monoclinic HfO2 (P21/c), C on O's site next to Lu on Hf's site, charge +2, spin 1/2, on the O site with 3 Hf at a mean 2.08 Å, about C1 symmetry, nucleus: Lu with 6 O at 2.13 to 2.28 Å and 1 C at 2.65 Å, part of the defect, 2.65 Å from the atom with the most spin by DD-PBE0 on HSE06 geometries (remark: the isotropic part lacks core polarization) → Fermi contact hyperfine coupling of ¹⁷⁵Lu -11.1 MHz, anisotropic ¹⁷⁵Lu hyperfine constant b (A∥ = a + 2b) 1.47 MHz